First-principles data

r²SCAN gives an O atom (bonded to 3 In at 2.00 to 2.09 Å) in amorphous In-Ga-Zn-O (In:Ga:Zn = 4:1:1) (defect-free, quenched sample 6) (remark: such values missed their lab check; a learned potential made the glass) a C_Q (e²qQ/h) of ¹⁷O of 4.12 MHz and a quadrupole asymmetry parameter η of 0.49.

PBEsol ΔSCF on r2SCAN+rVV10 geometries predicts that a C atom (in a molecule with no bond to the surface; bonded to 2 H, N and C; one of 3 alike) of intact adsorbed NEt3 on pristine Cu(111) (coverage 1.14 per nm²) (remark: its lab check passed, but had no case like this; a charge-transfer final state, so the main line may lie higher) has an E_B(C 1s) (E_F = 0, calibrated to one experimental line) of 285.30 eV.

optB88-vdW//rev-vdW-DF2 predicts that the reaction SiCl* → Cl* + Si* on Si-terminated tetragonal WSi2(112) precovered with 12.1 O per nm² (1.24 nm² cell) (remark: not checked against measurements; the surface itself rearranges; the layer rearranges into a higher form than its reference, and a lower one may exist; an adsorbed state may be short-lived; may include a further rebuilding of the surface; the products may have a lower form, or attract) has a reaction energy for separately adsorbed reactants and products of -0.42 eV.

HSE gives Pd_Zr in monoclinic zirconium(IV) oxide (net spin 2 μB at charge +2 and 1 μB at charge +1, in a metastable form at charge +1) (remark: the same atoms are lower as another defect; such values missed their lab check) an effective phonon frequency ħΩ for charge state +2 in the +2/+1 configuration coordinate diagram of 29 meV, an E(q = +1, R_eq of q = +2) − E(q = +1, R_eq of q = +1) of 0.91 eV, a HR factor, q = +1, starting at the q = +2 geometry of 24, an effective phonon frequency ħΩ for charge state +1 in the +2/+1 configuration coordinate diagram of 31 meV and an emission linewidth at 0 K for electron capture by the +2 charge state of 0.45 eV.

r2SCAN+rVV10 gives a C atom (bonded to H, 2 C and Ru; C-C 1.42 to 1.43 Å, C-Ru 2.30 Å; one of 5 alike) of intact adsorbed RuCp2 on pristine RuAl(110) (coverage 1.00 per nm²) (remark: partly dissociated, with a bond stretched by over 18%; at best metastable, as a reacted form is lower) a bonded C–H distance of 1.08 Å and a height relative to the topmost heavy atom of the surface before adsorption of 3.2 Å.

r²SCAN gives Cu substituting for Al at the Σ5 (210)[001] symmetric tilt grain boundary in NiAl with the CsCl structure (substituting for Al 2.1 Å from the boundary plane, one solute atom per 0.73 nm²) (remark: not checked against measurements) a ΔE_seg from a substitutional site in bulk NiAl (negative = attractive) of 0.11 eV.

r2SCAN-D4/SMD//B3LYP-D4 gives the aqueous cleavage of the Si-O bond of Si(CH3)2-O in the ring Si(CH3)2O(SiH2O) (a cluster model of a low-k organosilicate) by acid hydrolysis with H3O⁺ (3 further explicit waters, etchant at 1 mol/L, associative path) (remark: this method missed its lab check; probably too high, as the hydronium must stay beside the bond) a Gibbs energy change ΔG for forming the prereaction complex from the separated reactants at 25 °C of 32.3 kJ/mol, a ΔG_TS1 relative to the sum of the isolated reactants (Si–O bond making, T = 25 °C) of 48.1 kJ/mol, a Gibbs free energy change for forming the intermediate adduct from the separated reactants at 25 °C of 46.9 kJ/mol, a relative Gibbs energy of TS2 (Si-O cleavage and H transfer, 25 °C, separated reactants = 0) of 43.5 kJ/mol and a Gibbs free energy change from the separated reactants to the product complex at 25 °C of -61.2 kJ/mol.

HSE predicts that Y_Al in ordered In₀.₅Al₀.₅P [P4̄m2] (with the pure elements as reservoirs) (remark: a hybrid suits this metal reservoir poorly; not checked against measurements) has a formation energy with the Fermi level at midgap of -0.50 eV, a defect charge state q (E_F at midgap) of 0.00 e and an E_f(q = 0, E_F = E_VBM) of -0.50 eV.

ωB97X-D3(BJ) predicts that the gas-phase protolysis Rh(EtCp)(CO)2 + HCl → RhCl(CO)2 + EtCpH (EtCpH: 1-ethylcyclopentadiene) has an entropy of reaction at 298 K and 1 bar of 46.8 J/(mol K) and a zero-point vibrational energy contribution to the heat of reaction of 8.0 kJ/mol.

r2SCAN+rVV10//rev-vdW-DF2 gives SiHCl₃* → SiHCl₂* + Cl* on Si-terminated PtSi(011) (b < a < c) with 15.8 Si nm⁻² preadsorbed (1.58 nm² cell) (remark: the same calculation in rev-vdW-DF2 missed its lab check on clean surfaces' barriers; the surface itself rearranges; the layer rearranges into a lower form than its reference; the layer rearranges into a higher form than its reference, and a lower one may exist; the search may have missed a lower arrangement of the layer; the saddle is mainly another motion than the bond's breaking) an E_a of the reverse step, with the products adsorbed apart as the reference of 1.54 eV.

r2SCAN on r2SCAN+rVV10 geometries gives a Si atom (bonded to N and 3 C) of intact adsorbed SiMe3(NEt2) on bare W(110) (coverage 0.88 per nm²) (remark: the hole is probably overscreened in this small cell) a Si Bader charge (core-hole state, incl. hole charge) of 2.01 e and a core-hole-induced increase in the adsorbate's Bader electron count (overestimates CT) of 0.43.

PBEsol on HSE06 geometries predicts that N_O–Hᵢ in hafnium(IV) oxide [Pca2₁] (charge -1, spin 1/2, on the O site with 3 Hf at a mean 2.10 Å, about C1 symmetry, nucleus: O with 1 H at 2.00 Å and 4 Hf at 2.12 to 2.24 Å, 2.21 Å from the atom with the most spin) (remark: this charge is never the stable one; the electron may be partly the host's own) has a Fermi contact hyperfine coupling a_iso of ¹⁷O of -7.54 MHz, an anisotropic ¹⁷O hyperfine coupling constant b (A∥ = a + 2b) of -4.95 MHz and a spin-up minus spin-down electron count in the atom's Voronoi cell of 0.076 electrons.

r2SCAN+rVV10 gives polar Pca2₁ HfO₂ with anion-site C at 1.56% and charge-compensating O vacancies at 1.56% of the O sites (stress-free, Hf32CO62 cell, single domain, axis 1 the long one and 3 along the polarization as counted from fluorite) (remark: not checked against measurements) a second-order elastic constant C11 of 393 GPa, a second-order elastic constant C22 of 427 GPa, a second-order elastic constant C33 of 424 GPa, a second-order elastic constant C23 of 141 GPa, a second-order elastic constant C13 of 121 GPa and a second-order elastic constant C12 of 154 GPa.

LAK on r2SCAN geometries gives an In atom (bonded to 6 O; 3.04 Å from the defect) at interstitial H (charge -1; as a hydroxyl; nearest metals Zn at 2.5 Å, Zn at 2.7 Å, In at 2.8 Å, In at 2.8 Å and In at 3.0 Å) in amorphous In-Zn-O with In:Zn = 1:1 (remark: such values missed their lab check, which had only other elements; a learned potential made the glass; it may ionize in a larger cell; metals trap two of the electrons, and in HSE06 such forms are almost never as stable as charge +1) a C_Q(¹¹⁵In) of -188 MHz.

TASK gives As on Ga's site with added H near the interface of Al2O3 on cation-terminated In0.5Ga0.5As(001) (9.3 Å into the In0.5Ga0.5As from interface 2, the lower cation-terminated (001) face of In0.5Ga0.5As against Al2O3) (remark: one site in one model; a metastable level in HSE06; the same calculation in HSE06 missed its lab check) a trap energy E_T − E_V for the 0/-1 transition, with respect to the In₀.₅Ga₀.₅As valence band of 0.65 eV.

r²SCAN predicts that a Ga atom (bonded to 5 O; 3.93 Å from the defect) at interstitial H (charge -1; as H on metal; nearest metals Ga at 1.6 Å, Ga at 2.3 Å, Ga at 3.0 Å, Ga at 3.1 Å and Ga at 3.2 Å) in amorphous Ga2O3 (remark: such values missed their lab check; a learned potential made the glass; usually not the lowest form at this charge) has a ⁷¹Ga quadrupole coupling constant (C_Q) of -24.6 MHz and a quadrupole asymmetry parameter η of 0.85.

B3LYP-D4/C-PCM gives Ge(GeH₃)₂(OH)-GeH₃ as a germanium cluster model, Ge-Ge bond oxidized by H₂O₂(aq) with F⁻(aq) (3 further explicit waters, etchant at 1 mol/L, its parts already together, multistep oxidation) (remark: this method missed its lab check; ωB97M-V's barriers for Ge and SiGe are far above those from measured etch rates) a rise in G at 25 °C evaluated between the same two points as the ωB97M-V barrier of 112.8 kJ/mol.

PBEsol on r2SCAN geometries predicts that vacancy-mediated gold diffusion in hafnium(IV) carbide [Fm3̄m] (on Hf's site, paired with a vacancy of Hf) (remark: not checked against measurements) has a vacancy–solute binding energy, positive for attraction of 3.53 eV.

HISS gives As_Ga in gallium monophosphide (net spin 0 μB at charge 0 and 1 μB at charge -1) (remark: such values missed their lab check) an E(q = 0, R_eq of q = -1) − E(q = 0, R_eq of q = 0) of 0.72 eV, a HR factor, q = 0, starting at the q = -1 geometry of 37, an effective phonon frequency ħΩ for charge state 0 in the 0/-1 configuration coordinate diagram of 19 meV, an effective phonon frequency ħΩ for charge state -1 in the 0/-1 configuration coordinate diagram of 11 meV and a PL band width W(0 K) for hole capture by the -1 state of 0.21 eV.

HSE gives interstitial H in amorphous In-Sn oxide (In:Sn = 9:1) (153-atom sample no. 2) (remark: a learned potential made the glass; not checked against measurements; the RPA puts such levels lower in energy) a thermodynamic transition level (+1/-1) below E_C (most favorable site per charge state, only hydride configurations at q = -1) of -1.38 eV.

ωB97M-V//ωB97X-D3(BJ) predicts that the gas-phase ligand exchange NbH3Cl2 + SiH4 → NbH4Cl + SiH3Cl (remark: not checked against measurements; the saddle lies below the separated products) has an enthalpy of the singlet transition state relative to the separated reactants at 298 K of 71.7 kJ/mol.

harmonic transition-state theory on rev-vdW-DF2 gives the reaction CH3CH2OH* → CH2CH2OH* + H* on Mo(110) precovered with 10.7 O per nm² (1.12 nm² cell) (remark: this method missed its lab check on clean surfaces' barriers; the layer rearranges into a lower form than its reference; the layer has a lower arrangement that the search missed; the layer rearranges into a higher form than its reference, and a lower one may exist) a log10 of the backward rate constant in site⁻¹ s⁻¹ at 300 °C and unit coverages of 5.0.

r2SCAN+rVV10 gives PbTiO₃ with the perovskite structure ((111) film at 0% biaxial strain, space group Cm) (remark: not checked against measurements) an avg. bond distance for Pb of 2.670 Å, a shortest Pb–X bond (X = any bonded atom) of 2.516 Å, an effective number of nearest neighbors around Pb of 8.8, a maximum displacement of lead atoms from their ideal sites of 0.43 Å, an avg. bond distance for Ti of 1.936 Å and a shortest Ti–X bond (X = any bonded atom) of 1.778 Å.

HSE predicts that F_O in amorphous In-Ga-Zn-O (In:Ga:Zn = 1:3:6) (at an O site originally bonded to Ga at 1.93 Å, Zn at 1.96 Å, Zn at 1.99 Å, Zn at 2.05 Å) (remark: a learned potential made the glass; not checked against measurements; one site in one model; one of its charges may have a lower form; includes a lasting rearrangement of the glass) has a (+/-) thermodynamic transition level below the conduction band edge of -1.07 eV.